Calculated properties

orthorhombic GaCu<sub>2</sub>NiLa (Imm2, No. 44) | r²SCAN | absorptive part of the interband relative permittivity at 0.5 eV: 76 | absorptive part of the interband relative permittivity at 0.75 eV: 66 | absorptive part of the interband relative permittivity at 1 eV: 43 | absorptive part of the interband relative permittivity at 1.25 eV: 32 | absorptive part of the interband relative permittivity at 1.5 eV: 22 | absorptive part of the interband relative permittivity at 2 eV: 17
Sc2Cu4Ga3 (Cmce) | r²SCAN | absorptive part of the interband relative permittivity at 0.5 eV: 121 | absorptive part of the interband relative permittivity at 0.75 eV: 72 | absorptive part of the interband relative permittivity at 1 eV: 42 | absorptive part of the interband relative permittivity at 1.25 eV: 29 | absorptive part of the interband relative permittivity at 1.5 eV: 19 | absorptive part of the interband relative permittivity at 2 eV: 12
tetragonal IrScLa (P4/nmm, No. 129) | r²SCAN | absorptive part of the interband relative permittivity at 3 eV: 15 | absorptive part of the interband relative permittivity at 5 eV: 9.8
cubic InCu<sub>2</sub>Sm (Fm-3m, No. 225) | r²SCAN | absorptive part of the interband relative permittivity at 0.5 eV: 22 | absorptive part of the interband relative permittivity at 0.75 eV: 32 | absorptive part of the interband relative permittivity at 1 eV: 26 | absorptive part of the interband relative permittivity at 1.25 eV: 20 | absorptive part of the interband relative permittivity at 1.5 eV: 17 | absorptive part of the interband relative permittivity at 2 eV: 18
orthorhombic Zn<sub>4</sub>YCa<sub>2</sub>Si<sub>4</sub> (Immm, No. 71) | r²SCAN | absorptive part of the interband relative permittivity at 3 eV: 18 | absorptive part of the interband relative permittivity at 5 eV: 8.7
rhombohedral ScHCl (R-3m, No. 166) | r2SCAN+rVV10 | absorptive part of the interband relative permittivity at 3 eV: 1.6 | absorptive part of the interband relative permittivity at 5 eV: 1.6
rhombohedral Zn<sub>8</sub>MgY<sub>3</sub> (R3m, No. 160) | r²SCAN | absorptive part of the interband relative permittivity at 3 eV: 8.6 | absorptive part of the interband relative permittivity at 5 eV: 7.8
rhombohedral InRu<sub>4</sub>Ti<sub>3</sub> (R-3m, No. 166) | r²SCAN | absorptive part of the interband relative permittivity at 3 eV: 31 | absorptive part of the interband relative permittivity at 5 eV: 11
hexagonal SnHf<sub>6</sub>Sb<sub>2</sub> (P-62m, No. 189) | r²SCAN | absorptive part of the interband relative permittivity at 0.5 eV: 43 | absorptive part of the interband relative permittivity at 0.75 eV: 39 | absorptive part of the interband relative permittivity at 1 eV: 32 | absorptive part of the interband relative permittivity at 1.25 eV: 26 | absorptive part of the interband relative permittivity at 1.5 eV: 39 | absorptive part of the interband relative permittivity at 2 eV: 26
monoclinic Ni<sub>2</sub>Sc<sub>3</sub>Si<sub>4</sub> (C2/m, No. 12) | r²SCAN | absorptive part of the interband relative permittivity at 0.5 eV: 54 | absorptive part of the interband relative permittivity at 0.75 eV: 32 | absorptive part of the interband relative permittivity at 1 eV: 25 | absorptive part of the interband relative permittivity at 1.25 eV: 23 | absorptive part of the interband relative permittivity at 1.5 eV: 20 | absorptive part of the interband relative permittivity at 2 eV: 18
orthorhombic MoIn<sub>2</sub>BiO<sub>8</sub> (Cmmm, No. 65) | r²SCAN | absorptive part of the interband relative permittivity at 0.5 eV: 0.00 | absorptive part of the interband relative permittivity at 0.75 eV: 0.00 | absorptive part of the interband relative permittivity at 1 eV: 0.00 | absorptive part of the interband relative permittivity at 1.25 eV: 0.05 | absorptive part of the interband relative permittivity at 1.5 eV: 0.49 | absorptive part of the interband relative permittivity at 2 eV: 1.4
orthorhombic NiSc (Pnma, No. 62) | r²SCAN | absorptive part of the interband relative permittivity at 0.5 eV: 57 | absorptive part of the interband relative permittivity at 0.75 eV: 51 | absorptive part of the interband relative permittivity at 1 eV: 38 | absorptive part of the interband relative permittivity at 1.25 eV: 30 | absorptive part of the interband relative permittivity at 1.5 eV: 22 | absorptive part of the interband relative permittivity at 2 eV: 19
rhombohedral Al<sub>2</sub>MgLa<sub>4</sub> (R-3m, No. 166) | r²SCAN | absorptive part of the interband relative permittivity at 0.5 eV: 46 | absorptive part of the interband relative permittivity at 0.75 eV: 43 | absorptive part of the interband relative permittivity at 1 eV: 33 | absorptive part of the interband relative permittivity at 1.25 eV: 28 | absorptive part of the interband relative permittivity at 1.5 eV: 30 | absorptive part of the interband relative permittivity at 2 eV: 20
A15 Mo3Ge (Pm-3n) | r²SCAN | absorptive part of the interband relative permittivity at 3 eV: 24 | absorptive part of the interband relative permittivity at 5 eV: 11
orthorhombic Au<sub>5</sub>Ca<sub>6</sub>P (Immm, No. 71) | r²SCAN | absorptive part of the interband relative permittivity at 3 eV: 8.1 | absorptive part of the interband relative permittivity at 5 eV: 5.6
Sr2NiNbO6 (I4/m) | r2SCAN+U | absorptive part of the interband relative permittivity at 0.5 eV: 4.1 | absorptive part of the interband relative permittivity at 0.75 eV: 5.7 | absorptive part of the interband relative permittivity at 1 eV: 3.7 | absorptive part of the interband relative permittivity at 1.25 eV: 2.7 | absorptive part of the interband relative permittivity at 1.5 eV: 3.4 | absorptive part of the interband relative permittivity at 2 eV: 1.9